Compound  Space group  Case  Theory  Result
LiZr₃  I4/mmm  neutral lithium on the zirconium site (site 2 of 2), Zr-rich limit, 32-atom supercell  PBEsol  formation energy 0.21 eV
AgSO₄  I4̄  (100) slab, slab thickness = 11.7 Å  LDA  work function 7.56 eV